Q: What does RPBE//rev-vdW-DF2 give for the dissociation of adsorbed CH3CH2CH2 into adsorbed CH3CH2CH and H on Mo(110)?
A: The intrinsic activation energy of the surface step, from the adsorbed reactant is 0.66 eV.

Task: estimate the rev-vdW-DF2 result for the reaction Ir(Me-amd)(CO)2* → Ir(CH3NC(CH3)NCH2)(CO)2* + H* on Ir(111) (Me-amd: N,N'-dimethylacetamidinate) (remark: this method missed its lab check; the barrier may be too low, as DFT didn't follow the whole path).
Answer: intrinsic activation energy of the surface step, from the adsorbed reactant 0.47 eV and E_TS relative to the gas-phase reactant -2.92 eV

Task: estimate the r2SCAN+rVV10//rev-vdW-DF2 result for the reaction Ru(dmpd)* → Ru* + dmpd* on Ru(0001) (dmpd: 2,4-dimethylpentadienyl) (remark: the same calculation in rev-vdW-DF2 missed its lab check; the barrier may be too low, as DFT didn't follow the whole path).
Answer: intrinsic activation energy of the surface step, from the adsorbed reactant 0.78 eV

Q: What does RPBE//rev-vdW-DF2 give for the reaction Ni(iPr-dad)* → Ni* + iPr-dad* on Al/Ni-terminated NiAl(110) (iPr-dad: 1,4-diisopropyl-1,4-diazabutadiene) (remark: only an estimate, as no saddle converged)?
A: The intrinsic activation energy of the surface step, from the adsorbed reactant is 1.33 eV.

Task: estimate the optB88-vdW//rev-vdW-DF2 result for the surface reaction CH3CH2OH_ads → CH2CH2OH_ads + H_ads on Rh(111) with 6.0 × 10¹⁴ cm⁻² of preadsorbed Cl (periodic surface cell of 1.01 square nanometres) (remark: the same calculation in rev-vdW-DF2 missed its lab check on clean surfaces' barriers).
Answer: intrinsic activation energy of the surface step, from the adsorbed reactant 0.93 eV, E_TS − E(separately adsorbed products) 0.51 eV and ΔΔE_TS (covered − clean, each vs. gas phase) 0.03 eV

Task: estimate the optB88-vdW//rev-vdW-DF2 result for the dissociation of adsorbed SiBr3N(CH3)2 into adsorbed SiBr2N(CH3)2 and adsorbed Br on the Si-terminated (021) surface of C49-TiSi2 (indexed with a < c < b) (remark: the same calculation in rev-vdW-DF2 missed its lab check).
Answer: intrinsic activation energy of the surface step, from the adsorbed reactant 0.39 eV and E_TS relative to the gas-phase reactant -0.49 eV

Q: What does RPBE//rev-vdW-DF2 give for the reaction AlH(CH3)F* → AlHF* + CH3* on Al-terminated γ-TiAl(110)?
A: The intrinsic activation energy of the surface step, from the adsorbed reactant is 0.77 eV and the E_TS relative to the gas-phase reactant is -0.49 eV.